{"compound": "MeOH adsorbed on hydroxylated wurtzite ZnO(0001), with 5.6 bridging OH per nm²", "system": "coverage 0.92 per nm², intact", "method": "ωB97M-V//r2SCAN+rVV10", "remark": "not checked against measurements; the slab has an unscreened polarization field; a bond of the surface opens", "binding energy to the surface (negative if bound) [eV]": -1.20}
{"compound": "β-Si₃N₄(0001) terminated with 6.0 NH₂/nm² and 6.0 NH/nm²", "system": "etch step (*N)SiF3 + HCOOH(g) → *NH + SiF3(OCHO)(g) (HCOOH breaking the last Si-N back bond; once the site has reacted with 2 HF), 1.50 nm² surface cell", "method": "r2SCAN+rVV10", "remark": "not checked against measurements", "ΔE_ads before reaction (negative if bound) [eV]": -0.76, "reaction energy at infinite separation of both reactants and products [eV]": -0.06, "reaction energy with products still adsorbed, relative to the separated reactants [eV]": -0.71, "desorption energy of the product molecule [eV]": 0.64}